Formula	Case	Method	Remark	Average in-plane Young's modulus of the sheet [N/m]
Hf3SeS5	ultrathin sheet	PET-MAD-S 1.6 (machine-learned potential)	-	69.82
Ga6TeS2Se3	ultrathin sheet	DFT-r2SCAN	-	77.88
GaTe	sheet	SevenNet-0 (machine-learned potential)	-	47.76
AlB2N3	ultrathin sheet	DFT-PBE	-	185.5
GeC	ultrathin sheet	DFT-PBE	-	141.7
SnGePI	ultrathin sheet	MACE-MPA-0 (machine-learned potential)	doubtful: it relaxed to a cell whose proportions differ from the given one's by over 8%	26.51
WTaS4	ultrathin sheet	PET-OMAD-S (machine-learned potential)	-	101.5
WZrS4	ultrathin sheet	MACE-MPA-0 (machine-learned potential)	-	74.02
AlGaTe2	ultrathin sheet	DFT-r2SCAN	-	62.95
HfTaSe4	sheet	PET-OMat-S (machine-learned potential)	-	72.39
Ga2SSe	ultrathin sheet	PET-OMAD-S (machine-learned potential)	-	70.70
Ga3In3Se2STe3	ultrathin sheet	PET-OMAD-S (machine-learned potential)	-	45.25
InSe	sheet	DFT-r2SCAN	-	53.08
Ga4Te2SeS	ultrathin sheet	PET-OMAD-S (machine-learned potential)	-	59.74